Calculated properties

Formula & Symmetry & Method & Result \\
\hline
filled skutterudite SrRu$_4$As$_{12}$ & - & r2SCAN & absorption of a small sphere in water (400 to 700 nm) 4.8 μm²/μm³; absorption of a small sphere in water (700 to 1350 nm) 4.1 μm²/μm³ \\
Ti2FeIr & Fm-3m & r2SCAN & sizes of spin moments (with spin-orbit coupling, Ti) 0.42 μB; sizes of spin moments (with spin-orbit coupling, Fe) 1.98 μB; sizes of spin moments (with spin-orbit coupling, Ir) 0.18 μB; net spin moment (with spin-orbit coupling) 0.89 μB per formula unit \\
Pd$_5$PtAl$_2$ & Pbam & r2SCAN & unscreened plasma energy of free electrons 4.81 eV; least unscreened plasma energy over polarisations 4.72 eV; sunlight absorbed by an opaque piece 38 %; daylight through a 10 nm film 15 %; width of hyperbolic range 0.00 eV; mean interband ε2 from 800 to 2500 nm 26 \\
RbTl$_2$V$_3$F$_{12}$ & R-3m & r2SCAN+U & electrons per atom (filled shells, Rb 4p) 6.0; band centre from the valence band top (filled shells, Rb 4p) -9.57 eV; electrons per atom (filled shells, Tl 6s) 1.9; band centre from the valence band top (filled shells, Tl 6s) -3.53 eV; electrons per atom (filled shells, Tl 6p) 0.4; band centre from the valence band top (filled shells, Tl 6p) -4.67 eV \\
SrPt3P & P4/nmm & r2SCAN & bulk modulus 142 GPa \\
Pt$_2$RhSn & P4/mmm & r2SCAN & resistivity times mean free path along worst axis 16.3 ×10⁻¹⁶ Ω m² \\
Rb3Na4Au4 & Immm & r2SCAN & plasma frequency 2.35 eV; rms Fermi velocity 4.34 ×10⁵ m/s; resistivity times mean free path 42.4 ×10⁻¹⁶ Ω m²; lowest plasma frequency 1.80 eV; highest plasma frequency 2.65 eV; resistivity times mean free path along best axis 32.7 ×10⁻¹⁶ Ω m² \\
NaIn(TeO$_3$)$_2$ & Pbca & r2SCAN & electrons per atom (filled shells, In 5s) 0.5; band centre from the valence band top (filled shells, In 5s) -5.43 eV; electrons per atom (filled shells, In 5p) 0.7; band centre from the valence band top (filled shells, In 5p) -3.88 eV; electrons per atom (filled shells, Te 5s) 1.3; band centre from the valence band top (filled shells, Te 5s) -7.98 eV \\